At the r²SCAN+rVV10 level, Na2LiTlP2O7 [C2221] shows a magnetic moment per atom of 0.00 μB per atom.
At the r²SCAN+rVV10 level, the orthorhombic BrClSi(130) surface [Cmcm, No. 63] shows a γ$_{surf}$ of 0.06 J/m^2.
According to DFT (r2SCAN), the monoclinic B$_{4}$TaW$_{3}$(112) surface [Cm, No. 8] has a NH$_{3}$ adsorption energy ΔE$_{ads}$ in the molecular state from r2SCAN of -1.44 eV.
At the DFT (r2SCAN) level, V4Mo3Tc [I4/mmm] shows a mean energy for a set of vacant lattice sites of 3.60 eV.
At the DFT (r2SCAN) level, hexagonal C$_{7}$Hf$_{3}$W$_{4}$ [P6$_{3}$/mmc, No. 194] shows a volumetric mass density of 14.51 g cm⁻³, a formation energy ΔE$_{cp}$ relative to the most competing phases of 35 meV atom⁻¹, a crystal binding energy relative to isolated atoms of 7.98 eV/atom and a N(E$_{F}$) of 0.08 per eV per atom.
At the DFT (r2SCAN) level, trigonal CoS$_{4}$Ti$_{2}$ [P$\bar{3}$m1, No. 164] shows an atomic volume of 17.4 Å^3/atom.
At the r²SCAN+rVV10 level, trigonal Bi$_{2}$O$_{6}$SnTl$_{2}$ [P$\bar{3}$, No. 147] shows a G of 23 GPa and a tensile modulus of 58 GPa.
According to DFT (r2SCAN), hexagonal Be$_{3}$N$_{4}$Ta$_{2}$ [P6$_{3}$/mmc, No. 194] has an atomic volume of 8.5 Å^3/atom.